Computed values

| Formula | Space group | Theory | Result |
|---|---|---|---|
| Ga14Ca13 | C2/m | r2SCAN | ρλ along the worst axis 72.1 ×10⁻¹⁶ Ω m² |
| Al2AgSr | R3m | r2SCAN | 400–700 nm absorption cross section per volume of a sphere in water in the small-particle limit 20 μm²/μm³; 700–1350 nm absorption cross section per volume of a sphere in water in the small-particle limit 7.7 μm²/μm³ |